DFT results

Formula; System; Method; Remark; Result
amorphous InGaZnO4 of low density (5.53 g/cm³); "Ga atom (bonded to 4 O; 3.82 Å from the defect) at an O vacancy holding two H (charge +2; as one H on metal and a hydroxyl; the missing O was bonded to 1 In, 1 Ga and 1 Zn; nearest metals Zn at 1.9 Å, In at 2.1 Å, Ga at 2.7 Å, Zn at 3.4 Å and Zn at 3.4 Å)"; DFT-r2SCAN; "such values missed their lab check; a learned potential made the glass"; "NQCC C_Q for Ga-71 18.1 MHz; EFG asymmetry parameter η 0.86"
single gas-phase pair of neutral S and Ti atoms; lowest electronic state found, head-on collision, by centre-of-mass energy; scalar-relativistic LDA; not checked against measurements; "internuclear separation at closest approach for E = 1000 eV 0.4554 angstrom; internuclear separation at closest approach for E = 3000 eV 0.298 angstrom"
formation of the SbF⁺/H⁻ ion pair in electron collisions with free SbHF molecules; -; B2GP-PLYP-D3(BJ)//ωB97X-D3(BJ); not checked against measurements; reaction threshold energy from thermochemistry at 0 K 10.53 eV
H-covered 4H-SiC(000-1) with bilayer steps; "reaction NH3(g) + H* → NH2* + H2(g) (exchange with a surface group; the two bonds swap partners) at a surface Si atom at a step's edge, 2.62 nm² cell"; transition-state theory on HSE06-D3(BJ)//r2SCAN+rVV10; not checked against measurements; "log₁₀ of the rate of crossing the barrier from the gas, per free site, in s⁻¹, at p = 1 Torr and T = 1100 °C -4.7; log₁₀ of the rate of crossing the barrier from the gas, per free site, in s⁻¹, at p = 1 Torr and T = 1350 °C -3.2; log₁₀ of the rate of crossing the barrier from the gas, per free site, in s⁻¹, at p = 1 Torr and T = 1600 °C -2.2"